Relaxed structures from a DFT study of interstitial C at the Si core of the 90° Shockley partial in SiC (F-43m)

They can include metastable forms and reference structures, such as a clean host or a free molecule. Learned potentials proposed many of the starting structures, and made any amorphous part.

The defect in the dipole's cell (C289Si288, charge +1, net moment 1 μB), relaxed in r2SCAN:
577
Lattice="15.0888 -15.1411 0.0158 16.9147 15.1411 -0.0209 0 0 12.3218" pbc="T T T"
C 12.058 -10.412 0.013
C 17.403 -10.404 0.01
Si 13.841 -9.777 0.01
Si 19.156 -9.755 0.017
C 8.442 -7.886 0.019
C 13.824 -7.88 0.011
C 19.143 -7.88 0.014
Si 15.61 -7.256 0.009
Si 20.908 -7.254 0.014
Si 10.236 -7.237 0.022
C 15.642 -5.364 0.007
C 20.927 -5.383 0.012
C 10.256 -5.314 0.033
Si 22.7 -4.785 0.024
Si 6.59 -4.713 0.009
Si 12.077 -4.704 0.021
Si 17.432 -4.739 0.005
C 22.752 -2.901 0.022
C 27.845 -2.911 0.003
C 12.164 -2.801 0.032
Si 8.305 -2.166 0.02
Si 14.02 -2.19 0.013
C 7.829 -0.301 0.021
C 14.284 -0.304 0.011
Si 16.097 0.327 -0.003
C 16.291 2.214 -0.006
C 27.274 2.159 0.002
C 18.161 4.732 -0.003
C 23.553 4.677 0.026
C 7.593 4.792 0.005
C 12.882 4.782 0.002
Si 19.956 5.349 0.002
Si 25.355 5.326 0.004
Si 9.355 5.409 -0.004
Si 14.645 5.389 -0.001
C 19.966 7.248 -0.001
C 9.343 7.255 0.003
C 14.641 7.263 0.003
Si 11.109 7.865 0.02
Si 16.404 7.891 -0.004
Si 21.754 7.877 0.004
C 11.082 9.724 0.046
C 16.361 9.777 -0.009
C 21.723 9.78 -0.007
Si 12.828 10.363 0.002
Si 18.122 10.406 -0.014
Si 23.549 2.752 0.061
Si 24.522 -2.321 0.167
C 25.058 -0.499 0.6
C 26.591 -0.49 1.31
C 13.061 -12.934 1.542
Si 14.823 -12.297 1.544
C 14.744 -10.407 1.549
Si 16.512 -9.776 1.55
C 16.494 -7.888 1.549
C 18.293 -5.375 1.547
Si 14.77 -4.73 1.548
C 20.148 -2.874 1.54
C 3.78 -2.848 1.539
C 14.875 -2.838 1.545
Si 5.539 -2.201 1.535
Si 16.697 -2.208 1.536
Si 11.243 -2.127 1.543
C 22.172 -0.385 1.486
C 5.237 -0.305 1.515
C 16.947 -0.322 1.517
C 11.51 -0.228 1.508
Si 3.448 0.323 1.521
Si 18.769 0.307 1.493
Si 30.183 0.314 1.5
Si 13.435 0.371 1.524
Si 8.423 0.493 1.533
C 3.278 2.215 1.528
C 13.659 2.245 1.534
C 18.967 2.195 1.525
C 8.503 2.308 1.533
Si 26.274 2.726 1.549
Si 20.801 2.798 1.53
Si 5.011 2.869 1.532
Si 15.445 2.858 1.533
Si 10.264 2.971 1.532
C 15.505 4.743 1.539
C 20.849 4.701 1.54
C 26.247 4.666 1.539
C 10.232 4.81 1.539
Si 6.702 5.404 1.534
Si 12.009 5.402 1.544
Si 17.283 5.367 1.537
C 22.662 7.238 1.548
C 17.289 7.256 1.538
Si 13.755 7.885 1.545
Si 19.066 7.878 1.537
C 13.714 9.758 1.546
C 19.024 9.772 1.53
Si 15.463 10.4 1.532
Si 20.796 10.399 1.53
C 15.371 12.285 1.517
Si 17.109 12.929 1.512
C 16.908 14.822 1.498
C 20.048 -10.396 1.55
Si 11.133 -9.803 1.555
C 11.128 -7.882 1.559
C 21.78 -7.885 1.552
Si 12.928 -7.251 1.553
Si 18.265 -7.258 1.552
Si 23.548 -7.286 1.556
Si 7.538 -7.248 1.559
C 23.542 -5.442 1.561
C 7.527 -5.319 1.552
C 12.96 -5.347 1.555
Si 20.067 -4.758 1.551
Si 25.291 -4.832 1.625
Si 9.332 -4.654 1.558
C 9.317 -2.682 1.562
Si 21.924 -2.275 1.553
Si 26.964 -2.325 1.551
Si 22.656 5.318 1.565
C 11.994 7.258 1.556
C 25.262 -2.991 1.713
C 24.388 2.105 1.653
Si 23.921 0.231 1.865
C 7.779 -0.3 3.022
C 29.281 -0.334 2.999
Si 21.343 0.265 3.016
Si 27.404 0.266 2.956
Si 14.464 12.919 3.049
C 15.727 -12.93 3.083
Si 17.478 -12.296 3.086
C 12.054 -10.419 3.09
C 17.405 -10.411 3.089
Si 13.837 -9.781 3.088
Si 19.16 -9.776 3.091
C 8.439 -7.889 3.099
C 13.823 -7.884 3.09
C 19.139 -7.902 3.09
Si 15.609 -7.257 3.088
Si 20.9 -7.282 3.094
Si 10.23 -7.229 3.096
C 15.643 -5.366 3.086
C 20.905 -5.424 3.091
C 10.241 -5.29 3.095
Si 22.67 -4.847 3.095
Si 6.583 -4.721 3.092
Si 12.066 -4.691 3.085
Si 17.431 -4.74 3.085
C 22.675 -3.022 3.089
C 17.532 -2.852 3.078
C 27.847 -2.899 3.098
C 6.498 -2.826 3.083
C 12.136 -2.784 3.073
Si 2.854 -2.214 3.08
Si 8.279 -2.153 3.095
Si 14.008 -2.186 3.073
Si 19.325 -2.228 3.077
C 2.636 -0.32 3.07
C 14.269 -0.3 3.053
C 19.548 -0.34 3.053
Si 0.829 0.319 3.061
Si 6.022 0.346 3.067
Si 16.1 0.327 3.054
Si 10.939 0.554 3.128
C 5.904 2.237 3.066
C 16.29 2.213 3.071
C 21.663 2.152 3.093
C 27.249 2.165 3.061
C 11.114 2.391 3.076
Si 18.093 2.836 3.069
Si 29.037 2.821 3.057
Si 12.863 2.93 3.08
Si 7.606 2.959 3.071
C 18.16 4.728 3.076
C 23.548 4.676 3.127
C 7.592 4.799 3.064
C 12.884 4.789 3.086
Si 19.955 5.344 3.08
Si 25.354 5.323 3.087
Si 9.356 5.413 3.082
Si 14.646 5.392 3.081
C 19.964 7.242 3.078
C 9.342 7.259 3.086
C 14.64 7.264 3.084
Si 11.113 7.858 3.104
Si 16.403 7.89 3.078
Si 21.751 7.87 3.084
C 11.091 9.707 3.129
C 16.358 9.774 3.073
C 21.716 9.773 3.073
Si 12.827 10.365 3.092
Si 18.118 10.401 3.07
C 18.018 12.291 3.058
Si 23.538 2.753 3.183
Si 24.356 -2.347 3.265
C 23.845 -0.515 3.728
Si 8.871 0.597 4.158
C 22.307 -0.505 4.402
C 26.736 -0.379 4.542
C 13.044 -12.937 4.617
Si 14.814 -12.3 4.62
C 14.74 -10.409 4.627
C 20.053 -10.4 4.629
Si 11.151 -9.778 4.632
Si 16.509 -9.778 4.626
C 11.137 -7.865 4.631
C 16.491 -7.891 4.627
C 21.786 -7.896 4.637
Si 18.262 -7.263 4.627
Si 23.551 -7.285 4.647
Si 7.538 -7.246 4.641
Si 12.932 -7.241 4.626
C 18.288 -5.383 4.625
C 23.545 -5.431 4.648
C 7.528 -5.317 4.633
C 12.96 -5.338 4.62
Si 20.061 -4.773 4.627
Si 14.768 -4.725 4.621
Si 9.331 -4.644 4.633
C 20.135 -2.899 4.62
C 3.787 -2.846 4.625
C 14.868 -2.832 4.611
C 9.319 -2.664 4.636
Si 21.906 -2.332 4.61
Si 26.959 -2.27 4.628
Si 5.555 -2.204 4.628
Si 16.69 -2.205 4.613
Si 11.285 -2.115 4.621
C 5.28 -0.311 4.621
C 11.716 -0.254 4.625
C 16.921 -0.318 4.603
Si 3.463 0.323 4.615
Si 13.493 0.348 4.616
Si 18.738 0.312 4.594
Si 30.15 0.31 4.559
C 3.286 2.213 4.608
C 13.661 2.236 4.621
C 18.952 2.2 4.613
C 8.492 2.359 4.569
Si 20.78 2.813 4.618
Si 26.344 2.806 4.634
Si 5.02 2.864 4.613
Si 15.442 2.856 4.619
Si 10.241 2.988 4.618
C 15.503 4.741 4.621
C 20.841 4.712 4.625
C 26.283 4.711 4.622
C 10.237 4.822 4.625
Si 22.649 5.33 4.648
Si 6.714 5.383 4.624
Si 12.007 5.402 4.63
Si 17.283 5.365 4.619
C 22.66 7.246 4.63
C 11.995 7.257 4.642
C 17.289 7.254 4.619
Si 13.755 7.88 4.627
Si 19.066 7.877 4.618
C 13.716 9.75 4.626
C 19.025 9.771 4.612
Si 15.46 10.399 4.613
Si 20.799 10.4 4.614
C 15.365 12.287 4.597
Si 17.102 12.929 4.594
C 16.879 14.821 4.563
Si 25.3 -4.824 4.685
C 25.277 -2.973 4.738
C 24.563 2.14 4.737
Si 24.99 0.258 4.949
C 9.159 -0.032 5.828
Si 21.516 0.256 6.043
C 12.165 -2.803 6.148
Si 19.335 -2.225 6.149
C 2.605 -0.32 6.133
C 19.634 -0.343 6.093
C 29.363 -0.337 6.118
Si 0.807 0.318 6.131
Si 16.103 0.325 6.149
Si 27.569 0.265 6.077
C 21.695 2.153 6.134
C 18.019 12.291 6.14
Si 14.468 12.909 6.138
C 15.72 -12.928 6.157
Si 17.472 -12.291 6.159
C 12.058 -10.411 6.172
C 17.405 -10.404 6.164
Si 13.84 -9.776 6.169
Si 19.16 -9.76 6.162
C 8.442 -7.885 6.18
C 13.823 -7.878 6.168
C 19.144 -7.884 6.165
Si 15.609 -7.255 6.166
Si 20.912 -7.264 6.173
Si 10.234 -7.231 6.17
C 15.64 -5.362 6.163
C 20.928 -5.39 6.171
C 10.252 -5.303 6.163
Si 22.699 -4.787 6.186
Si 6.597 -4.706 6.174
Si 12.075 -4.701 6.16
Si 17.43 -4.738 6.162
C 22.751 -2.903 6.184
C 27.843 -2.914 6.165
C 6.526 -2.807 6.17
C 17.534 -2.848 6.153
Si 2.858 -2.209 6.163
Si 14.022 -2.189 6.153
Si 8.344 -2.149 6.244
C 14.303 -0.306 6.155
Si 6.1 0.36 6.153
Si 10.904 0.433 6.162
C 5.9 2.242 6.152
C 16.289 2.212 6.158
C 27.274 2.159 6.163
C 11.043 2.301 6.162
Si 18.09 2.841 6.154
Si 23.549 2.752 6.223
Si 29.049 2.832 6.15
Si 7.626 2.884 6.164
Si 12.817 2.886 6.163
C 18.159 4.731 6.16
C 23.553 4.678 6.188
C 7.602 4.755 6.16
C 12.862 4.755 6.167
Si 19.955 5.349 6.164
Si 25.355 5.328 6.166
Si 9.354 5.393 6.171
Si 14.632 5.374 6.163
C 9.343 7.244 6.17
C 19.967 7.248 6.161
C 14.634 7.252 6.166
Si 11.107 7.859 6.185
Si 16.399 7.884 6.159
Si 21.755 7.878 6.167
C 11.08 9.719 6.21
C 16.357 9.771 6.154
C 21.727 9.783 6.157
Si 12.826 10.359 6.165
Si 18.119 10.402 6.151
Si 24.521 -2.322 6.329
C 7.899 -0.293 6.532
C 25.057 -0.499 6.762
C 26.591 -0.491 7.472
C 22.17 -0.384 7.647
C 13.061 -12.932 7.701
Si 14.823 -12.295 7.702
C 14.745 -10.404 7.707
C 20.042 -10.374 7.697
Si 11.133 -9.799 7.713
Si 16.513 -9.774 7.706
C 11.127 -7.877 7.713
C 16.494 -7.886 7.707
C 21.783 -7.894 7.712
Si 18.265 -7.258 7.707
Si 23.548 -7.288 7.718
Si 7.544 -7.238 7.722
Si 12.928 -7.249 7.709
C 18.291 -5.375 7.704
C 23.541 -5.443 7.722
C 7.549 -5.304 7.713
C 12.958 -5.345 7.705
Si 20.066 -4.759 7.709
Si 9.365 -4.668 7.711
Si 14.768 -4.729 7.703
C 20.146 -2.874 7.699
C 3.811 -2.831 7.709
C 14.874 -2.837 7.696
C 9.421 -2.747 7.706
Si 21.922 -2.274 7.713
Si 26.963 -2.326 7.712
Si 11.312 -2.158 7.688
Si 16.697 -2.206 7.692
Si 5.583 -2.149 7.708
C 5.207 -0.279 7.651
C 11.664 -0.282 7.685
C 16.957 -0.321 7.672
Si 3.438 0.329 7.665
Si 13.479 0.34 7.691
Si 18.773 0.308 7.652
Si 30.179 0.314 7.662
C 3.269 2.222 7.679
C 13.645 2.223 7.699
C 18.971 2.196 7.685
Si 26.274 2.727 7.71
Si 20.803 2.801 7.691
Si 4.992 2.903 7.678
Si 10.193 2.898 7.721
Si 15.432 2.851 7.696
C 15.498 4.736 7.701
C 20.852 4.706 7.701
C 26.248 4.667 7.7
C 10.221 4.765 7.711
Si 22.659 5.324 7.727
Si 6.71 5.387 7.694
Si 11.988 5.373 7.71
Si 17.28 5.366 7.699
C 11.987 7.238 7.719
C 22.669 7.248 7.71
C 17.29 7.256 7.699
Si 13.747 7.872 7.708
Si 19.07 7.885 7.699
C 13.711 9.749 7.708
C 19.035 9.78 7.693
Si 15.459 10.395 7.694
Si 20.813 10.419 7.694
C 15.368 12.281 7.68
Si 17.106 12.928 7.676
C 16.9 14.822 7.661
Si 25.29 -4.833 7.786
C 24.389 2.106 7.814
C 8.442 2.301 7.755
C 25.261 -2.992 7.874
Si 23.92 0.231 8.026
Si 8.093 0.516 8.196
Si 27.404 0.267 9.118
C 15.725 -12.927 9.243
Si 17.475 -12.289 9.243
C 17.405 -10.406 9.248
Si 13.838 -9.778 9.248
Si 19.158 -9.765 9.249
C 19.137 -7.894 9.25
Si 15.608 -7.256 9.248
C 15.639 -5.363 9.247
C 20.904 -5.422 9.249
Si 17.429 -4.74 9.245
C 22.674 -3.02 9.249
C 17.528 -2.85 9.239
C 12.168 -2.807 9.244
C 6.65 -2.671 9.244
Si 2.865 -2.202 9.237
Si 14.028 -2.19 9.239
Si 19.323 -2.227 9.237
C 2.635 -0.309 9.224
C 14.32 -0.307 9.22
C 19.547 -0.339 9.215
C 29.281 -0.334 9.161
Si 0.828 0.323 9.22
Si 16.121 0.324 9.218
Si 21.343 0.266 9.178
Si 10.918 0.352 9.24
Si 6.003 0.507 9.151
C 16.296 2.212 9.229
C 27.25 2.165 9.222
C 5.823 2.359 9.241
Si 18.098 2.84 9.228
Si 29.038 2.823 9.217
Si 12.809 2.863 9.243
C 12.855 4.741 9.248
C 18.166 4.734 9.235
Si 25.356 5.325 9.248
Si 9.349 5.409 9.241
Si 14.628 5.368 9.242
Si 19.963 5.355 9.24
C 14.632 7.248 9.245
C 9.341 7.258 9.245
C 19.979 7.262 9.238
Si 16.399 7.884 9.239
Si 21.773 7.9 9.245
C 16.359 9.771 9.234
C 21.762 9.826 9.234
Si 18.122 10.405 9.229
C 18.024 12.295 9.218
Si 14.462 12.919 9.21
C 12.054 -10.416 9.25
C 8.443 -7.887 9.26
C 13.822 -7.88 9.25
Si 20.899 -7.279 9.251
Si 10.236 -7.233 9.259
C 10.256 -5.308 9.262
Si 22.668 -4.844 9.254
Si 12.078 -4.705 9.25
Si 6.651 -4.645 9.251
C 27.846 -2.9 9.259
Si 8.61 -2.113 9.291
C 11.035 2.242 9.254
C 21.664 2.153 9.254
Si 23.539 2.754 9.344
Si 7.577 2.966 9.268
C 23.551 4.678 9.288
C 7.586 4.81 9.255
Si 11.11 7.854 9.263
C 11.09 9.704 9.289
Si 12.826 10.363 9.253
Si 24.355 -2.346 9.425
C 9.163 -0.292 9.422
C 23.844 -0.514 9.889
C 22.306 -0.504 10.563
C 26.737 -0.378 10.703
C 5.312 -0.266 10.728
Si 30.153 0.312 10.72
C 16.885 14.824 10.725
C 13.045 -12.935 10.778
Si 14.815 -12.299 10.782
C 14.74 -10.408 10.789
C 20.04 -10.367 10.806
Si 11.152 -9.778 10.795
Si 16.51 -9.777 10.789
C 11.138 -7.867 10.799
C 16.491 -7.89 10.79
C 21.782 -7.877 10.8
Si 18.262 -7.262 10.79
Si 23.55 -7.277 10.803
Si 7.544 -7.239 10.799
Si 12.933 -7.242 10.794
C 18.287 -5.382 10.787
C 23.544 -5.425 10.807
C 7.547 -5.304 10.797
C 12.961 -5.34 10.795
Si 20.06 -4.771 10.787
Si 25.301 -4.821 10.843
Si 9.364 -4.673 10.822
Si 14.769 -4.726 10.789
C 20.134 -2.898 10.78
C 3.819 -2.822 10.774
C 14.87 -2.832 10.788
Si 21.905 -2.33 10.771
Si 26.959 -2.269 10.788
Si 5.598 -2.155 10.76
Si 16.692 -2.205 10.781
Si 11.336 -2.15 10.809
C 11.768 -0.292 10.759
C 16.926 -0.318 10.775
Si 3.474 0.34 10.755
Si 13.519 0.337 10.77
Si 18.741 0.313 10.76
C 3.27 2.225 10.776
C 13.667 2.226 10.776
C 18.955 2.202 10.773
C 8.471 2.333 10.801
Si 20.782 2.815 10.778
Si 26.345 2.806 10.795
Si 4.986 2.909 10.788
Si 15.445 2.854 10.771
Si 10.224 2.969 10.774
C 15.505 4.74 10.779
C 20.844 4.716 10.785
C 26.284 4.711 10.782
C 10.231 4.81 10.775
Si 22.651 5.335 10.808
Si 6.702 5.41 10.788
Si 12.002 5.394 10.787
Si 17.285 5.368 10.777
C 11.994 7.252 10.8
C 17.294 7.258 10.778
C 22.665 7.254 10.79
Si 13.754 7.877 10.786
Si 19.073 7.886 10.777
C 13.716 9.748 10.786
C 19.039 9.783 10.769
Si 15.461 10.4 10.772
Si 20.816 10.421 10.77
C 15.366 12.288 10.755
Si 17.104 12.931 10.751
C 25.277 -2.971 10.898
C 9.41 -2.746 10.865
C 24.563 2.141 10.898
Si 24.991 0.259 11.109
Si 8.844 0.53 11.063
Si 21.516 0.256 12.205
Si 27.57 0.265 12.237
Si 10.925 0.54 12.186
C 15.72 -12.928 12.323
Si 17.469 -12.29 12.329
C 6.513 -2.816 12.321
C 17.536 -2.849 12.32
Si 2.863 -2.207 12.31
Si 19.337 -2.226 12.312
C 2.634 -0.315 12.292
C 19.635 -0.343 12.258
C 29.366 -0.336 12.278
Si 0.819 0.32 12.292
Si 6.045 0.361 12.301
C 5.9 2.249 12.316
C 21.695 2.153 12.295
C 11.103 2.378 12.308
Si 18.092 2.842 12.312
Si 29.05 2.831 12.312
Si 7.608 2.945 12.312
Si 12.856 2.921 12.313
C 18.024 12.296 12.293
Si 14.47 12.911 12.297
